DFT results

WPd6In (P4/mmm, tetragonal); DFT (r2SCAN); density of electronic states g(E) within roughly 0.4 eV on either side of the Fermi level: 0.621 states/eV per atom
RbKZrCl6 (I-4); DFT-PBEsol (remark: doubtful); average electron effective mass: 2.17 m0